compound; system; theory; remark; result
c(4×4)α reconstruction of clean GaAs(001); neutral Zn atom on Ga's site, 1.28 nm² cell; HSE06-D3(BJ)//r2SCAN+rVV10; "r2SCAN+rVV10 missed its lab check; may include the trapping of the dopant's carrier"; "segregation energy from the ninth atomic layer to the top atomic layer (negative if favourable) -0.57 eV; segregation energy from the ninth atomic layer to the third atomic layer (negative if favourable) -0.37 eV; segregation energy from the ninth atomic layer to the fifth atomic layer (negative if favourable) -0.04 eV; segregation energy from the ninth atomic layer to the seventh atomic layer (negative if favourable) -0.01 eV"
gallium arsenide GaAs; complex formed by silicon at the gallium position and an arsenic-site vacancy (Si_{Ga}–V_{As}), net spin 0 μB at charge +2 and 1 μB at charge +1, in a metastable form at charge +2; HISS; "one charge is never the lowest (negative U); the pair isn't bound at some charges; this method missed its lab check"; "transition level above valence band (+2/+1) 0.98 eV; transition level below conduction band (+2/+1) 0.74 eV"
Au substituting for Ta in amorphous Ta₅₀C₂₅N₂₅; mean over sites; RPBE on r2SCAN geometries; "not checked against measurements; a learned potential made the glass; some hops don't start from their lowest state; some hops differ from the host atom's; only 1 site gave a value; sites were chosen for an easy hop of the host's atom"; activation energy of the vacancy hop relative to Ta's own (barrier difference less binding) -1.27 eV
amorphous In-Ga oxide (In:Ga = 1:1); "Ga atom (bonded to 4 O; 3.77 Å from the defect) at an O vacancy (charge +2; the missing O was bonded to 3 In; nearest metals In at 1.9 Å, In at 2.3 Å, In at 2.4 Å, In at 3.1 Å and Ga at 3.2 Å)"; HSE06 on r2SCAN geometries; "such values missed their lab check; a learned potential made the glass; the sign means little, as η is near 1"; quadrupole coupling C_Q of ⁷¹Ga 9.0 MHz
a (110) superlattice of rutile TiO2 and GeO2; 3 and 1 cation planes in turn, stress-free, space group Pmmm, the ideal rutile cell's axes a ≤ b, single domain at 0 K and fixed strain; DFT (LDA); "the same calculation in r2SCAN+rVV10 missed its lab check; undoped rutile TiO2 comes out much too soft"; "lowest principal static permittivity 47.1; middle principal static permittivity 89.0; highest principal static permittivity 203"
gas-phase reaction SiH3(NiPr2) → SiH(NiPr2) + H2; -; transition-state theory on ωB97M-V//PBE0-D3(BJ); not checked against measurements; "log10 of the high-pressure rate constant in s⁻¹ (200 °C) -14.9; log10 of the high-pressure rate constant in s⁻¹ (300 °C) -9.9; log10 of the high-pressure rate constant in s⁻¹ (400 °C) -6.5"
gas-phase dissociation CoCp(CO) → Co(CO) + Cp; -; ωB97M-V//ωB97X-D3(BJ); "not checked against measurements; unsure, as CCSD(T) disagrees; spin-contaminated"; bond dissociation energy at 0 K 3.82 eV
bixbyite Y₂O₃; fluorine at the oxygen position (F_{O}), charge -1, atom: Y with 5 O at 2.25 to 2.35 Å and 1 F at 2.32 Å, 2.2 Å from the defect; r2SCAN ΔSCF; such values missed their lab check, which had only other elements; "core-level Y 3d binding-energy shift (relative to the same site in the perfect crystal) -0.52 eV; core-level Y 3d binding-energy shift (relative to the mean over Y's sites in the perfect crystal) -0.55 eV; initial-state part of the Y 3d shift (relative to the same site in the perfect crystal) -0.09 eV; final-state (screening) part of the Y 3d shift (relative to the same site in the perfect crystal) -0.43 eV"
cleavage of the SiHF–H bond in gas-phase SiH₂F; -; CCSD(T)//ωB97X-D3(BJ); not checked against measurements; bond dissociation energy at 0 K 2.45 eV
gas-phase dissociative ionization e⁻ + HfMe(NMe2)2 → Hf(NMe2)2⁺ + CH3 + 2 e⁻; -; r2SCAN-D4//ωB97X-D3(BJ); not checked against measurements; thermochemical threshold energy at 0 K 8.62 eV
a-InGaZnO₄ at a low density of 5.24 g/cm³; "O atom (bonded to 1 Ga and 3 Zn; to 1 Ga and 2 Zn without the defect; 3.20 Å from the defect) at an O vacancy holding two H (charge 0; as two H on metals; the missing O was bonded to 2 Ga and 2 Zn; nearest metals Ga at 1.8 Å, Zn at 2.1 Å, Ga at 2.7 Å, Zn at 2.7 Å and Zn at 3.6 Å)"; HSE06 on r2SCAN geometries; "such values missed their lab check; a learned potential made the glass; includes a lasting rearrangement of the glass"; quadrupole coupling C_Q of ¹⁷O -2.86 MHz
Ti substituting for one Al atom in the top layer of Al/Sc-terminated Al₃Sc(111); -; r2SCAN+rVV10 on rescaled rev-vdW-DF2 geometries; "the same calculation in rev-vdW-DF2 missed its lab check on pure metals; not fully relaxed; magnetic, but relaxed without spin"; "substitution energy (Ti taken from solid Ti, Al returned to solid Al) 1.02 eV; segregation energy (from the like site 4.9 Å deep, negative if this site is favored) 0.11 eV"